At the PBE0 level, a Hf monovacancy next to a Si substitutional on Hf in ferroelectric orthorhombic hafnium dioxide (remark: the host may rearrange around Si_Hf–v_Hf(0)) shows a metastable (0/-) CTL above the VBM of 2.17 eV.